Si in hcp Ru at the symmetric tilt grain boundary with boundary plane (112̄4) and rotation axis [11̄00] (substitutional at the most open Ru site, one solute per 0.65 nm²) was studied in DFT (r2SCAN) (remark: this method missed its lab check), where its E_seg vs. substitutional solute in bulk Ru (E_seg < 0: segregation favored) equals -0.15 eV.